Simulation summary

According to RPBE//rev-vdW-DF2, W(CH3)6* → W(CH2)(CH3)5* + H* on Si-terminated tetragonal WSi2(112) with 14.5 preadsorbed Si atoms/nm² (surface cell area 1.24 nm²) (remark: the search may have missed a lower arrangement of the layer; a lower path, on which other bonds change too, may exist; the barrier may be too low, as DFT didn't follow the whole path) has a saddle-point energy with respect to the gaseous reactant of 2.32 eV. According to RPBE//rev-vdW-DF2, the reaction Si2Cl6* → SiCl2SiCl3* + Cl* on Si-terminated tetragonal MoSi2(112) precovered with 4.8 Br per nm² (1.24 nm² cell) (remark: the surface itself rearranges; the layer rearranges into a higher form than its reference, and a lower one may exist; the saddle is mainly another motion than the bond's breaking) has a saddle-point energy with respect to the gaseous reactant of 3.54 eV.